Calculated properties

DFT-r2SCAN run on substitutional F at the O site in low-density amorphous InGaZnO4 (ρ = 5.24 g/cm³), charge +1, as a fluoride ion, with F bonded to Zn at 2.00 Å, In at 2.18 Å, Zn at 2.34 Å (remark: a learned potential made the glass) finished: highest harmonic frequency from a partial Hessian of the defect atoms only = 384 cm⁻¹, Bader charge q_Bader of that F = -0.78 e
transition-state theory on rev-vdW-DF2//r2SCAN+rVV10 run on a-SiO2 (4.1 OH/nm²), (cyclopentadienyl)trimethoxohafnium adsorbed on a full inhibitor layer of bis(dimethylamino)dimethylsilane (bound by SiMe2(NMe2)2 + H* → SiC4H12N* + C2H7N; 2.1 per nm²), less one molecule per cell,, in-plane cell area 1.45 nm² (remark: not checked against measurements; one patch of a glass that a learned potential made; the reference layer relaxed to a lower form; the slab has a lower form; with estimated vibrations) finished: Ea(molecular desorption, 250 °C) in the Arrhenius rate law = 0.67 eV, log10 of the rate coefficient for molecular desorption in s⁻¹ at 150 °C = 10.3, log10 of the rate coefficient for molecular desorption in s⁻¹ at 250 °C = 11.9, log10 of the rate coefficient for molecular desorption in s⁻¹ at 350 °C = 12.9
DFT-r2SCAN run on amorphous indium zinc oxide with an atomic In:Zn ratio of 2:1, In atom (neighbours O at 2.04, 2.18, 2.24 and 2.30 Å; H at 1.81 Å; nearest metal In at 3.31 Å; 1.81 Å from the defect) at an O vacancy holding one H (charge +1; as H on metal; the missing O was bonded to 3 In; nearest metals In at 1.8 Å, In at 2.1 Å, In at 3.5 Å, In at 3.6 Å and In at 3.6 Å) (remark: such values missed their lab check, which had only other elements; a learned potential made the glass; includes a lasting rearrangement of the glass) finished: QCC C_Q for In-115 = -290 MHz, ηQ = 0.21
r2SCAN-D4/SMD//B3LYP-D4 with no outer waters run on Br⁻ binding to [Ru(H2O)6]³⁺ in water to give [RuBr(H2O)5]²⁺ and H2O (remark: the same calculation in ωB97M-V/SMD missed its lab check; the method's mean absolute error on like measurements is 8.8 log units) finished: log₁₀ K_bind (25 °C) = 13.9
BEEF-vdW on rescaled rev-vdW-DF2 geometries run on O in place of one Si atom 2.7 Å below the Si-terminated hexagonal MoSi2(10-11) surface, structural relaxation displaces oxygen from the site (remark: the same calculation in rev-vdW-DF2 missed its lab check on pure metals; metastable, as the impurity lies lower away from the site) finished: ΔE for host + H2O(g) → host with O replacing one Si + H2(g) + Si(s) = 2.39 eV, E_segr from a like site at 4.5 Å depth to this site (negative if exothermic) = -0.83 eV
ωB97M-V//ωB97X-D3(BJ) run on gaseous Rh(MeCp), name: (methylcyclopentadienyl)rhodium (remark: not checked against measurements) finished: vertical ionization energy = 6.48 eV, ionization energy (adiabatic) = 6.30 eV, vertical electron affinity = 0.43 eV, electron affinity (adiabatic) = 0.50 eV, vertical detachment energy of the anion = 0.51 eV
HSE06 (relaxed in HSE06) run on vacant O site in amorphous Ga–Zn oxide (Ga:Zn = 5:1), 174-atom supercell, sample 8 (remark: a learned potential made the glass; not checked against measurements; the RPA puts such levels lower in energy) finished: EC − ε(+2/0) with each charge state at its lowest-energy site = 0.21 eV
RPBE//r2SCAN+rVV10 run on Si(100)-(2×1), with one H on each dimer atom, etch step H2O2(g) → H2O (near the surface, with no covalent bond to it) + O (on its neighbour Si and the site's own Si), with the surface's Si-Si (the named bond) parted (the first reaction of H2O2 near the Si-Si back bond of (*Si)SiF3; once the site has reacted with 2 HF), 1.18 nm² cell (remark: not checked against measurements) finished: adsorption energy E_ads prior to reaction, with negative values for exothermic adsorption = 0.13 eV, energy change from the separated reactants to the product = -4.85 eV
PBEsol ΔSCF on r2SCAN geometries run on wurtzite ZnO (space group #186), phosphorus atom occupying a zinc lattice site (P_{Zn}), charge +3, atom: Zn with 4 O at 1.92 to 2.26 Å, 3.3 Å from the defect (remark: such values missed their lab check, which had only other elements) finished: binding-energy shift of the Zn 2p photoemission peak from its position in the defect-free material = 1.53 eV
r2SCAN+rVV10 run on superlattice built from repeated rutile TiO2/ZrO2 (100) bilayers, cation planes per layer: 2/2, stress: zero, SG Pc (remark: not checked against measurements) finished: average bond length at the Ti sites = 1.930 angstrom, minimum first-shell bond length R_min of Ti = 1.844 angstrom, effective number of nearest neighbors around Ti = 5, greatest distance of any Ti atom from its ideal site = 0.24 angstrom, average bond length at the Zr sites = 2.087 angstrom, minimum first-shell bond length R_min of Zr = 2.070 angstrom
r2SCAN-D4/SMD//B3LYP-D4 with 12 explicit outer waters run on [ScF(H2O)5]²⁺ + F⁻ = [ScF2(H2O)4]⁺ + H2O in aqueous solution (remark: the same calculation in ωB97M-V/SMD missed its lab check; the method's mean absolute error on like measurements is 1.9 log units) finished: log₁₀ K_bind (25 °C) = 8.8
HSE06 + Boltzmann transport with a constant mean free path run on CaNi4B (space group P6/mmm), r2SCAN structure (remark: not checked against measurements) finished: orbital contribution to the transverse MR ratio (3-axis avg., B·λ = 100 T·nm) = 1.1 %, orbital contribution to the transverse MR ratio (3-axis avg., B·λ = 1000 T·nm) = 40 %, relative resistivity change from orbital motion in a longitudinal magnetic field, averaged over three axes at Bℓ = 100 T nm = 0.33 %, relative resistivity change from orbital motion in a longitudinal magnetic field, averaged over three axes at Bℓ = 1000 T nm = 8.5 %
HSE06 on r2SCAN geometries run on GaSb (space group F-43m), Mn on Ga's site at the antiphase boundary on (110), charge -1 (remark: not checked against measurements) finished: segregation energy at the site closest to the fault plane (negative = bound) = 0.410 eV, E_seg at the most stable site near the fault, negative for binding = -0.030 eV
DFT-r2SCAN run on amorphous In-Ga-Zn oxide (In:Ga:Zn = 1:1:4), O atom (bonded to 4 Zn; 3.80 Å from the defect) at an O vacancy holding two H (charge 0; as two H on metals; the missing O was bonded to 1 Ga and 2 Zn; nearest metals Zn at 1.8 Å, Zn at 1.9 Å, Ga at 2.4 Å, Zn at 3.3 Å and Ga at 3.3 Å) (remark: such values missed their lab check; a learned potential made the glass; the sign means little, as η is near 1) finished: ¹⁷O NMR quadrupolar coupling parameter C_Q = 2.56 MHz, ηQ = 0.99
rev-vdW-DF2 run on CH2N adsorbed on NiSi(111) exposing both Ni and Si atoms finished: smallest bond length between C of the adsorbate and Si of the surface = 1.98 angstrom, smallest bond length between N of the adsorbate and Si of the surface = 1.78 angstrom, C–H bond distance in the adsorbate = 1.10 angstrom, C–N bond distance in the adsorbate = 1.48 angstrom
HSE06 ΔSCF on r2SCAN geometries run on amorphous InGaZnO_x (In/Ga/Zn molar ratio 3/1/2), Zn atom (neighbours O at 1.90, 1.93, 1.98 and 2.00 Å; nearest metal In at 2.74 Å; 3.99 Å from the defect) at interstitial H (charge +1; as a hydroxyl; nearest metals In at 2.6 Å, In at 2.6 Å, In at 2.7 Å, Ga at 2.8 Å and Ga at 2.9 Å) (remark: not checked against measurements; a learned potential made the glass; without the cell's charged background, about 0.2 eV higher per unit of positive charge) finished: Zn 2p BE shift vs. mean Zn BE of the defect-free film = -0.52 eV